r2SCAN+rVV10 run on low-cristobalite SiO2(101) with 4.9 single silanol groups per square nanometre, reaction O-WF5* + AlMe3 → O-WMeF4* + AlMe2F (ligand swap with a co-reactant; following O-H* + WF6 → O-WF5* + HF; the grafted W is bonded to one O of the surface), periodic surface cell, 1.63 nm² (remark: not checked against measurements) finished: reactant adsorption energy (negative if bound) = -1.10 eV, reaction energy with both reactants and products at infinite separation = -0.36 eV, reaction energy to the adsorbed product state, referenced to the separated reactants, before desorption = -0.70 eV, product desorption energy = 0.34 eV